Compound  Symmetry  Functional  Result
Ga₄Al₃InAs₆Sb₂  Cm, #8  DFT (r2SCAN)  density 4.843 g cm⁻³; mean nearest-neighbour distance 2.504 angstrom; cell parameter a 14.32 angstrom; lattice parameter b 8.271 angstrom; c-axis length 8.271 angstrom; cell angle beta (conventional cell) 125.2 degrees
ZrRu  Cmcm, #63  DFT (r2SCAN)  density 9.063 g cm⁻³; mean nearest-neighbour distance 2.684 angstrom; cell parameter a 3.239 angstrom; lattice parameter b 19.23 angstrom; c-axis length 4.525 angstrom; mean Ru–neighbor distance (11 nearest neighbors) 2.918 angstrom
LuCu2O4  I41/a  DFT (r2SCAN)  density 8.222 g cm⁻³; mean nearest-neighbour distance 1.940 angstrom; cell parameter a 5.576 angstrom; c-axis length 9.510 angstrom; mean Lu–neighbor distance (8 nearest neighbors) 2.335 angstrom
Ba3MoWO9  R3c  hybrid DFT (HSE06)  density 6.654 g cm⁻³; mean nearest-neighbour distance 2.067 angstrom; cell parameter a 10.14 angstrom; c-axis length 14.05 angstrom; mean W–neighbor distance (3 nearest neighbors) 1.815 angstrom; mean Mo–neighbor distance (3 nearest neighbors) 1.778 angstrom
ScAl₄As₃Se₃  Pmm2, #25  DFT (r2SCAN)  density 3.658 g cm⁻³; mean nearest-neighbour distance 2.420 angstrom; cell parameter a 3.975 angstrom; lattice parameter b 12.11 angstrom; c-axis length 5.794 angstrom; mean Al–neighbor distance (4 nearest neighbors) 2.438 angstrom
Sc2MnCo2Al  C2/m  DFT-PBEsol  density 5.645 g cm⁻³; mean nearest-neighbour distance 2.559 angstrom; cell parameter a 8.376 angstrom; lattice parameter b 5.028 angstrom; c-axis length 5.015 angstrom; cell angle beta (conventional cell) 126.2 degrees
IrRuCo₂Ni₄Al₈  Fmm2, #42  DFT-PBEsol  density 7.402 g cm⁻³; mean nearest-neighbour distance 2.471 angstrom; cell parameter a 5.835 angstrom; lattice parameter b 8.144 angstrom; c-axis length 16.27 angstrom; mean Ru–neighbor distance (8 nearest neighbors) 2.519 angstrom
Cu₂Co₂TiSnSe₈  C2/m, #12  DFT (r2SCAN)  density 6.144 g cm⁻³; mean nearest-neighbour distance 2.432 angstrom; cell parameter a 12.48 angstrom; lattice parameter b 7.363 angstrom; c-axis length 7.392 angstrom; cell angle beta (conventional cell) 123.9 degrees
Li₈Te₃SeO₁₆  P2, #3  DFT-PBEsol  density 4.315 g cm⁻³; mean nearest-neighbour distance 1.892 angstrom; cell parameter a 6.019 angstrom; lattice parameter b 6.004 angstrom; c-axis length 8.235 angstrom; cell angle beta (conventional cell) 90.53 degrees
BeHg2ZnSeTe3  Pm  DFT-PBEsol  density 6.970 g cm⁻³; mean nearest-neighbour distance 2.496 angstrom; cell parameter a 6.089 angstrom; lattice parameter b 4.285 angstrom; c-axis length 8.559 angstrom; cell angle beta (conventional cell) 90.21 degrees
Ga4AlBN4Bi2  Cm  DFT (r2SCAN)  density 6.583 g cm⁻³; mean nearest-neighbour distance 1.938 angstrom; cell parameter a 6.463 angstrom; lattice parameter b 10.38 angstrom; c-axis length 6.696 angstrom; cell angle beta (conventional cell) 117.4 degrees
Sc2Ag2HfZrS8  C2/m  hybrid DFT (HSE06)  density 4.476 g cm⁻³; mean nearest-neighbour distance 2.528 angstrom; cell parameter a 13.11 angstrom; lattice parameter b 7.608 angstrom; c-axis length 7.556 angstrom; cell angle beta (conventional cell) 125.0 degrees
BaMgCu  P-62m, #189  DFT (r2SCAN)  density 4.361 g cm⁻³; mean nearest-neighbour distance 3.083 angstrom; cell parameter a 8.273 angstrom; c-axis length 4.339 angstrom; mean Cu–neighbor distance (6 nearest neighbors) 3.135 angstrom
Cu₄InGaAl₂S₈  Amm2, #38  hybrid DFT (HSE06)  density 4.025 g cm⁻³; mean nearest-neighbour distance 2.294 angstrom; cell parameter a 7.544 angstrom; lattice parameter b 7.538 angstrom; c-axis length 10.87 angstrom; mean In–neighbor distance (4 nearest neighbors) 2.459 angstrom
Cu₃AgIn₄Te₈  R3m, #160  DFT (r2SCAN)  density 5.923 g cm⁻³; mean nearest-neighbour distance 2.666 angstrom; cell parameter a 8.900 angstrom; c-axis length 21.81 angstrom; mean Cu–neighbor distance (4 nearest neighbors) 2.607 angstrom; mean Ag–neighbor distance (4 nearest neighbors) 2.774 angstrom
Ag₂CuAl  C2/m, #12  DFT (r2SCAN)  density 8.387 g cm⁻³; mean nearest-neighbour distance 2.769 angstrom; mean Al–neighbor distance (12 nearest neighbors) 2.778 angstrom
Hf₆FeAs₂  P-62m, #189  DFT (r2SCAN)  density 12.65 g cm⁻³; mean nearest-neighbour distance 2.711 angstrom; cell parameter a 7.450 angstrom; c-axis length 3.487 angstrom; mean Hf–neighbor distance (2 nearest neighbors) 2.693 angstrom
Lu5SbTeO12  P1  HSE06+D3  density 8.811 g cm⁻³; mean nearest-neighbour distance 2.057 angstrom; cell parameter a 6.285 angstrom; lattice parameter b 6.342 angstrom; c-axis length 6.488 angstrom; mean Sb–neighbor distance (3 nearest neighbors) 2.085 angstrom
NiPd7B4  Cm  DFT (r2SCAN)  density 9.473 g cm⁻³; mean nearest-neighbour distance 2.065 angstrom; cell parameter a 9.359 angstrom; lattice parameter b 6.252 angstrom; c-axis length 6.830 angstrom; cell angle beta (conventional cell) 132.0 degrees
AgRa₂ReS₂O₄  I4/mmm, #139  DFT (r2SCAN)  density 7.272 g cm⁻³; mean nearest-neighbour distance 2.284 angstrom; cell parameter a 6.425 angstrom; c-axis length 9.673 angstrom; nearest-neighbor distance averaged over O atoms 1.851 angstrom; nearest-neighbor distance averaged over S atoms 2.386 angstrom
TaV₃Pt₄  Fmm2, #42  DFT (r2SCAN)  density 15.82 g cm⁻³; mean nearest-neighbour distance 2.662 angstrom; cell parameter a 5.413 angstrom; lattice parameter b 8.918 angstrom; c-axis length 9.691 angstrom; mean V–neighbor distance (12 nearest neighbors) 2.739 angstrom
La₂ZrTiSi₂  P-4m2, #115  DFT (r2SCAN)  density 5.467 g cm⁻³; mean nearest-neighbour distance 2.901 angstrom; mean Zr–neighbor distance (8 nearest neighbors) 2.881 angstrom; mean Ti–neighbor distance (8 nearest neighbors) 2.881 angstrom
HfZrTi₆Pd₈In₄Sb₄  C2, #5  hybrid DFT (HSE06)  density 8.203 g cm⁻³; mean nearest-neighbour distance 2.663 angstrom; cell parameter a 8.756 angstrom; lattice parameter b 12.44 angstrom; c-axis length 8.750 angstrom; cell angle beta (conventional cell) 90.14 degrees
Cu₄In₄Se₇S  Imm2, #44  DFT (r2SCAN)  density 5.582 g cm⁻³; mean nearest-neighbour distance 2.431 angstrom; cell parameter a 8.192 angstrom; lattice parameter b 8.203 angstrom; c-axis length 11.49 angstrom; mean S–neighbor distance (4 nearest neighbors) 2.410 angstrom
MgHg4STeSe3  Pm  DFT (r2SCAN)  density 6.891 g cm⁻³; mean nearest-neighbour distance 2.629 angstrom; cell parameter a 7.592 angstrom; lattice parameter b 4.366 angstrom; c-axis length 17.96 angstrom; cell angle beta (conventional cell) 98.18 degrees
ZrV₆Fe₂  C2/m, #12  DFT (r2SCAN)  density 7.035 g cm⁻³; mean nearest-neighbour distance 2.510 angstrom; cell parameter a 9.598 angstrom; lattice parameter b 2.960 angstrom; c-axis length 9.024 angstrom; cell angle beta (conventional cell) 110.5 degrees
Y₃TiO₆  R3, #146  DFT-PBEsol  density 5.200 g cm⁻³; mean nearest-neighbour distance 2.106 angstrom; cell parameter a 5.600 angstrom; c-axis length 14.48 angstrom; mean Ti–neighbor distance (6 nearest neighbors) 2.064 angstrom; mean Y–neighbor distance (6 nearest neighbors) 2.274 angstrom
Hf₃Cu₄Ge₂  P-62m, #189  DFT (r2SCAN)  density 11.25 g cm⁻³; mean nearest-neighbour distance 2.513 angstrom; cell parameter a 6.330 angstrom; c-axis length 3.978 angstrom; mean Ge–neighbor distance (3 nearest neighbors) 2.462 angstrom
Fr₂Li₂ZnHgSe₄  C222, #21  DFT-PBEsol  density 6.430 g cm⁻³; mean nearest-neighbour distance 2.771 angstrom; cell parameter a 6.055 angstrom; lattice parameter b 14.69 angstrom; c-axis length 6.048 angstrom; mean Hg–neighbor distance (4 nearest neighbors) 2.704 angstrom
RbNaCdTeSe  Ama2, #40  DFT-PBEsol  density 4.404 g cm⁻³; mean nearest-neighbour distance 2.957 angstrom; cell parameter a 6.592 angstrom; lattice parameter b 14.71 angstrom; c-axis length 6.648 angstrom; mean Te–neighbor distance (4 nearest neighbors) 2.979 angstrom
TiMo₂NbTe₃Se₅  Pm, #6  r2SCAN+rVV10  density 6.571 g cm⁻³; mean nearest-neighbour distance 2.591 angstrom; cell parameter a 6.058 angstrom; lattice parameter b 3.424 angstrom; c-axis length 13.53 angstrom; cell angle beta (conventional cell) 90.88 degrees
Si₈Ge₅CSn₂  Pm, #6  DFT (r2SCAN)  density 4.117 g cm⁻³; mean nearest-neighbour distance 2.318 angstrom; cell parameter a 6.720 angstrom; lattice parameter b 3.906 angstrom; c-axis length 13.06 angstrom; cell angle beta (conventional cell) 99.92 degrees